## ZnGeTeO₆ (space group P4₂nm)
r²SCAN results
formation energy: -1.4 eV/atom

## AgP₂ (space group P2₁/c)
HSE06 results
calculated band gap: 1.2 eV

## NaGaSe₂ (space group C2/c), non-spin-polarized
r²SCAN results
formation energy: -1.0 eV/atom

## CsMg₅ZnAl₅Te₁₄ (space group P1), start: r²SCAN
G0W0@r2SCAN results
least direct gap by G0W0 from r2SCAN: 3.59 eV
excess of the least direct gap over the band gap by G0W0 from r2SCAN: 0.00 eV

## TiGeO₃ (space group R3̄)
r2SCANh results
remark: without LO-TO splitting
highest zone-center phonon: 713 cm-1

## Ca7Bi3O2 (space group Cmmm)
rev-vdW-DF2 results
formation energy: -1.6 eV/atom

## Li₂DyRhPt₂ (space group P3̄m1)
PBEsol results
shear modulus: 32 GPa
Young's modulus: 87 GPa

## PbPtO₂ (space group Cmcm)
r²SCAN results
calculated least direct gap: 1.54 eV

## PdAu₃Al₄ (space group R3)
r²SCAN results
formation energy: -0.5 eV/atom

## Cs₃YBiSb (space group Pbcm)
HSE06 results
calculated band gap: 1.1 eV

## SrWON₂ (space group Amm2)
rev-vdW-DF2 results
density: 8.00 g/cm³
energy above competing phases: 61 meV/atom

## In2TiS5 (space group P-1)
HSE06 results
calculated least direct gap: 1.60 eV

## Fe₂CoNi (space group F4̄3m)
r²SCAN results
magnetic moment: 2.1 μB/atom

## RuP₃ (space group Im3̄)
r2SCANh results
density: 5.03 g/cm³
energy above competing phases: 206 meV/atom

## HgGaAlGeAs4 (space group I-4), (121) surface
r²SCAN results
surface energy: 0.7 J/m2

## spinel CdIn2Se4 (space group Fd-3m), (100) surface
r2SCAN+rVV10 results
surface energy: 0.5 J/m2